Computed values

Crystal & System & Functional & Co-H distance in the transition state (breaking bond) [Å] & Magnitude of the transition state's imaginary frequency (rigid slab) [cm-1] & Net Bader charge on the adsorbate in the transition state [e] & Zero-point correction to the forward barrier [eV] \\
\hline
CoH(PF3)4* → Co(PF3)4* + H* on the Si-terminated CoSi2(111) surface with 2.7 N(CH3)2/nm² preadsorbed & cell cross-section 1.49 nm^2 & rev-vdW-DF2 & 1.93 & 625 & -0.68 & -0.13 \\